r²SCAN+rVV10 gives rhombohedral Ge2MnTe4 (R-3m) ((0001) biaxial strain, ε∥ = +1.5%, ε⊥ = 0) a density of states within about 0.2 eV of the Fermi level of 0.422 states/eV per atom, a spin polarisation near the Fermi level of 58.73 %, a largest spin moment on one atom of 3.923 μB and a mean in-plane stress, positive in tension of 1.472 GPa.